Simulation summary

Task: estimate the LDA result for Sb substituting for P (site 3 of 3) in Ca2AgCu3P4 [P-4m2] (25% Sb).
Answer: reflectance R at λ = 589 nm 43.18 %, extinction coefficient at 589 nm 2.236, real refractive index (193 nm) 1.468 and extinction coefficient at 193 nm 1.948

Q: What does GGA-PBEsol give for trigonal Ce<sub>2</sub>N<sub>2</sub>Se(10-11) [P-3m1, No. 164] (9.1 Å slab)?
A: The surface energy γ is 1.30 J m-2.